Within hybrid DFT (HSE06), monoclinic Tl4C2Te5Se (space group C2, #5) is found to have a mean electron effective mass of 0.61 electron masses.